Calculated properties

When the Y-Y pair (YZr–YZr) in ZrHfO4 in Pc, monoclinic (compositionally ordered alloy) is calculated with HSE06, the ε(0/2-) − Ev is 1.04 eV and the Ec − ε(0/2-) is 4.54 eV.
When Nb3TeICl6 in P3m1, trigonal is calculated with r2SCAN+rVV10, the E_form is -1.41 eV/atom.
When the H interstitial (H_{i}) in NbLaCa2O6 in R3, rhombohedral (at the allowed chemical potentials that minimize its formation energy) is calculated with r2SCAN with HSE06 band edges, the formation energy (EF = Eg/2) is 0.54 eV.
We ran r2SCAN+rVV10 on the (110) surface of ZrSe3 in Cmcm, orthorhombic (top layer Se, then Se and Zr, from the bulk band edges) and found that its E_vac − E_VBM is 5.23 eV.
We ran r2SCAN with HSE06 band edges on Mg on Al's site in Ca3Al3NbSi2O14 in P321 and found that its no. of unpaired e⁻ (charge +3) is 0.00, its no. of unpaired e⁻ (charge 0) is 1 and its no. of unpaired e⁻ (charge -1) is 0.00.
When the (001) surface of In4HgTe2Se in P2/m, monoclinic (top layer 2 In, then TeSe) is calculated with r2SCAN+rVV10, the WF is 4.28 eV.
We ran r²SCAN on the (101) surface of melilite-type Be2Dy2GeO7 (top layer BeO (out of BeO2), then O (out of BeO2) and DyO) and found that its surface energy per unit area is 1.81 J/m².
We ran r2SCAN+rVV10 with HSE06 band edges on a Hg antisite on the Se site (HgSe) in HgBaSe2 in Pmc2_1, orthorhombic (2a position with (x, y, z) = (0, 0.23, 0.62)) and found that its emission bandwidth at 300 K for hole capture by a center of charge 0 is 0.30 eV.